First-principles data

| crystal | space group | method | result | observed |
|---|---|---|---|---|
| FeSi-type chromium monosilicide | - | PET-OMAD-S (machine-learned potential) | VRH shear modulus G 105.7 GPa; modulus of elasticity (Hill average) 270.9 GPa; elastic modulus C11 327.4 GPa; elastic modulus C12 145.9 GPa; elastic modulus C44 117.1 GPa; Hill-averaged Poisson ratio 0.281 | Young's modulus = 269.78 GPa |
| Hf2SnGeO8 | I-4m2 | DFT-PBEsol | VRH shear modulus G 65.11 GPa; modulus of elasticity (Hill average) 176.4 GPa; Γ-point frequency of the computational cell's topmost phonon branch 862.0 cm⁻¹; alloy formation enthalpy from the I41/amd parent compounds HfGeO4 and HfSnO4 11.06 meV/atom; Hill-averaged Poisson ratio 0.354; aggregate compressional wave velocity V_P 6.156 km s⁻¹ | - |
| tetragonal CaSc2Ru | P4/mmm, #123 | PET-OMat-S (machine-learned potential) | VRH shear modulus G 26.38 GPa; modulus of elasticity (Hill average) 68.09 GPa; elastic modulus C11 136.5 GPa; elastic modulus C12 18.81 GPa; elastic modulus C13 33.26 GPa; elastic modulus C33 65.30 GPa | - |
| orthorhombic PbGe5Si2 | Pmm2, #25 | PET-OMat-S (machine-learned potential) | VRH shear modulus G 36.83 GPa; modulus of elasticity (Hill average) 90.25 GPa; Hill-averaged Poisson ratio 0.225; aggregate compressional wave velocity V_P 4.463 km s⁻¹; polycrystalline transverse sound velocity 2.658 km s⁻¹; Debye temperature from elastic wave velocities 299.8 K | - |
| rhombohedral Ga2Al2PBi3 | R3m, #160 | PET-MAD-S 1.6 (machine-learned potential) | VRH shear modulus G 25.78 GPa; modulus of elasticity (Hill average) 65.50 GPa; elastic modulus C11 82.99 GPa; elastic modulus C12 30.38 GPa; elastic modulus C13 25.31 GPa; elastic modulus C33 100.3 GPa | - |
| Pb3Si11 | I-4m2 | PET-OMat-S (machine-learned potential) | VRH shear modulus G 33.75 GPa; modulus of elasticity (Hill average) 85.90 GPa; elastic modulus C11 111.9 GPa; elastic modulus C12 32.22 GPa; elastic modulus C13 46.60 GPa; elastic modulus C33 92.12 GPa | - |
| tetragonal Ba2LuO3Br | P4/nmm, #129 | MACE-MPA-0+D3(BJ) (machine-learned potential) | VRH shear modulus G 31.16 GPa; modulus of elasticity (Hill average) 80.24 GPa; elastic modulus C11 118.3 GPa; elastic modulus C12 62.74 GPa; elastic modulus C13 36.61 GPa; elastic modulus C33 79.46 GPa | - |
| Ga5P4As | I-4m2 | GFN1-xTB (tight binding) | VRH shear modulus G 36.96 GPa; modulus of elasticity (Hill average) 93.58 GPa; elastic modulus C11 122.3 GPa; elastic modulus C12 28.61 GPa; elastic modulus C13 49.12 GPa; elastic modulus C33 101.3 GPa | - |
| tetragonal Rb2NaLiTe2 | P-4m2, #115 | PET-OMat-S (machine-learned potential) | VRH shear modulus G 8.85 GPa; modulus of elasticity (Hill average) 22.52 GPa; elastic modulus C11 30.74 GPa; elastic modulus C12 8.46 GPa; elastic modulus C13 11.54 GPa; elastic modulus C33 24.39 GPa | - |
| W2Mn3CoGa2 | I4mm | MACE-MPA-0 (machine-learned potential) | VRH shear modulus G 74.32 GPa; modulus of elasticity (Hill average) 192.3 GPa; Γ-point frequency of the computational cell's topmost phonon branch 217.9 cm⁻¹; Hill-averaged Poisson ratio 0.294; aggregate compressional wave velocity V_P 4.657 km s⁻¹; polycrystalline transverse sound velocity 2.517 km s⁻¹ | - |
| Sn2Ge3Si3 | Amm2 | SevenNet-0 (machine-learned potential) | VRH shear modulus G 19.69 GPa; modulus of elasticity (Hill average) 53.16 GPa; Hill-averaged Poisson ratio 0.350; Vickers hardness H_V from an empirical formula 2.973 GPa; aggregate compressional wave velocity V_P 4.356 km s⁻¹; polycrystalline transverse sound velocity 2.093 km s⁻¹ | - |
| orthorhombic Sc3Zr2TiCo6 | Cmmm, #65 | PET-OMat-S (machine-learned potential) | VRH shear modulus G 52.66 GPa; modulus of elasticity (Hill average) 138.0 GPa; Γ-point frequency of the computational cell's topmost phonon branch 281.4 cm⁻¹; alloy formation enthalpy from the P4/mmm parent compounds ScTiCo2 and ScZrCo2 9.722 meV/atom; Hill-averaged Poisson ratio 0.310; aggregate compressional wave velocity V_P 5.438 km s⁻¹ | - |